formula; symmetry; system; experiment; method; remark; result
FePd3; No. 139; -; FePd3 (Pm-3m): band gap = 0 eV (a metal, no gap); DFT-LDA; -; theoretical energy band gap 0.00 eV
GeHfO3; No. 11; -; -; DFT-LDA; doubtful: it includes the strain energy of another functional's geometry; ΔH_f -2.90 eV/atom
WPtHg; No. 129; in the unit cell of WPtAg; -; HSE06 hybrid DFT; -; average DOS within approximately ±0.2 eV of the Fermi level 0.386 states/eV per atom
LiSrP; No. 166; -; -; DFT (PBEsol); -; Debye temperature (elastic) 272.4 K
LiIrS2; No. 164; -; -; LDA+SOC; -; theoretical min. direct gap 1.160 eV
cuprous chromite (CuCrO2); No. 63; external pressure of 6 GPa; CuCrO2 (R-3m) at ambient pressure: band gap = 3.2 eV; HSE06 hybrid DFT; -; theoretical energy band gap 3.22 eV
ZnMn4S2Te3; No. 160; in the unit cell of ZnCd4S2Te3; -; DFT-LDA; -; net magnetization 1.96 Bohr magnetons per atom
HfPt2Se5Te; No. 156; -; -; r2SCAN+D3(BJ); -; "unit-cell edge length a 3.776 angstrom; length of lattice vector c 17.22 angstrom; mass per unit volume 8.522 g/cc; average nearest-neighbour interatomic distance 2.590 angstrom; shortest Hf–X distance (X in the first shell) 2.671 angstrom; longest Hf–neighbour distance in the first coordination sphere 2.677 angstrom"
Ba2IrO3; No. 71; -; -; HSE06 hybrid DFT; -; theoretical energy band gap 0.00 eV
CaZnSi2; No. 166; -; -; DFT-LDA; doubtful; average DOS within approximately ±0.2 eV of the Fermi level 0.373 states/eV per atom
CdHgZn2S4; No. 8; under uniaxial strain of -1.5% in the [010] direction; -; r2SCAN meta-GGA; -; "lowest Γ-point phonon frequency excluding acoustic modes (imaginary reported as negative) 24.85 cm⁻¹; mean electronic dielectric constant ε_∞ 6.111; directionally averaged long-wavelength refractive index 2.472"
RhPdZnAl; No. 99; -; -; N12; doubtful: it relaxed to a cell whose proportions differ from the given one's by over 8%; "average DOS within approximately ±0.2 eV of the Fermi level 0.299 states/eV per atom; mean Fermi speed 7.037 10⁵ m/s"
Ni2CuAl3; No. 65; -; -; HISS; -; lowest Γ-point phonon frequency excluding acoustic modes (imaginary reported as negative) 85.29 cm⁻¹
TaNbO2I4; No. 8; -; -; DFT (PBEsol); doubtful; harmonic mean of the directional hole effective masses 1.520 m0
Na2InGaS4; I-4; -; -; r2SCAN meta-GGA; -; mean atomic volume 24.6 Å^3/atom
calcium hafnate (CaHfO3); No. 167; -; -; DFT (PBEsol); -; E − E(Imma) 7.08 meV/atom
Sc3As2; No. 166; -; -; optB88-vdW; -; ΔH_f -1.03 eV/atom
Cs4Ca2Te3S; No. 8; strained +4.5% in shear between [001] and [010]; -; r2SCAN meta-GGA; -; "E_strain 0.895 meV/atom; shear stress 0.170 GPa"
Li3Lu2ScPt3Si3; Imm2; -; -; PET-OMAD-S (machine-learned potential); -; "Hill shear modulus 37.16 GPa; Young's modulus (Voigt–Reuss–Hill average) 101.2 GPa; polycrystalline Poisson's ratio ν (Hill average) 0.362; longitudinal sound velocity v_l (polycrystalline) 4.199 km/s; isotropic aggregate V_S 1.951 km/s; Debye temperature (elastic) 263.0 K"
LaY2Cu3O6; No. 12; -; -; r2SCAN meta-GGA; -; ΔH_f -2.56 eV/atom
BaSrF4; No. 123; (1+1) SL; -; DFT-LDA; -; mean atomic volume 16.8 Å^3/atom
BaBiSe3; C2/m; -; -; DFT (PBEsol); -; incompressibility 29 GPa
RbNiSbF6; No. 143; -; -; PBEsol0; -; largest local magnetic moment (spin contribution) 1.771 Bohr magnetons
Sc3Al4Ge2; P-62m; -; -; r2SCAN meta-GGA; -; average DOS within approximately ±0.2 eV of the Fermi level 0.486 states/eV per atom
Zr4CuGa; I422; -; -; PET-OMAD-S (machine-learned potential); -; "Hill shear modulus 30.36 GPa; Young's modulus (Voigt–Reuss–Hill average) 82.73 GPa; C11 148.7 GPa; C12 67.42 GPa; C13 83.45 GPa; C33 137.6 GPa"
Sc2Ru3Sn; No. 12; -; -; HSE06 hybrid DFT; -; mean atomic volume 16.1 Å^3/atom
Na2SrMgBi2; No. 115; -; -; DFT (PBEsol); without LO-TO splitting; maximum zone-center phonon frequency (no LO-TO splitting) 187 cm⁻¹
antifluorite Li2Te; Fm-3m; -0.5% biaxial strain in the (001) plane; -; DFT (PBEsol); -; "lowest Γ-point phonon frequency excluding acoustic modes (imaginary reported as negative) 261.8 cm⁻¹; mean electronic dielectric constant ε_∞ 5.078; directionally averaged long-wavelength refractive index 2.253; extraordinary minus ordinary refractive index 0.004"
Pb2BO3Br; P321; -; -; DFT (PBEsol); -; static relative permittivity 12.8
PdNi4Zn5; P4/mmm; -; -; MACE-MPA-0 (machine-learned potential); doubtful: it relaxed to a cell whose proportions differ from the given one's by over 8%; incompressibility 138 GPa
Zr3S5Te; No. 156; -; -; r2SCAN+SOC; -; average DOS within approximately ±0.2 eV of the Fermi level 0.196 states/eV per atom
Zn4Se2STe; I-42m; -; -; DFT-LDA; -; electron effective mass m* 0.09 m0